DFT results

When the etch step (*O)3Si(OCH3) + HCl(g) → (*O)3SiCl + CH3OH(g) (HCl replacing OCH3) on α-cristobalite SiO2(101) with 4.9 × 10¹⁴ OCH3 cm⁻² (lateral cell size: 1.63 nm²) is calculated with transition-state theory on HSE06-D3(BJ)//r2SCAN+rVV10 (remark: r2SCAN+rVV10 missed its lab check on barriers), the log10 of the rate of crossing the barrier in s⁻¹ (from the gas at 1 Torr, per free site, 25 °C) is -17.1, the log10 of the rate of crossing the barrier in s⁻¹ (from the gas at 1 Torr, per free site, 250 °C) is -8.9, the log10 of the rate of crossing the barrier in s⁻¹ (from the gas at 1 Torr, per free site, 600 °C) is -4.4, the log10 of the rate constant of crossing the barrier in s⁻¹ (from the adsorbed state, 25 °C) is -12.4, the log10 of the rate constant of crossing the barrier in s⁻¹ (from the adsorbed state, 250 °C) is -2.1 and the log10 of the rate constant of crossing the barrier in s⁻¹ (from the adsorbed state, 600 °C) is 3.4.